{"formula": "Cs2CaBrClI2", "sg": "Immm, orthorhombic", "xc": "DFT (r2SCAN)", "volume per atom [Å^3/atom]": 43.1}